Task: estimate the PBEsol on r²SCAN geometries result for Cu impurity in pentatitanium trisilicide (P63/mcm) (Δμ_i ≤ 0 and vacancy E_f ≥ 0 as the only bounds on the rich limits, no limits from other compounds) (remark: not checked against measurements).
Answer: equilibrium activation energy for diffusion by the interstitial mechanism, relative to its most stable site (Ti-rich limit) 1.40 eV and equilibrium activation energy for diffusion by the interstitial mechanism, relative to its most stable site (Si-rich limit) 1.13 eV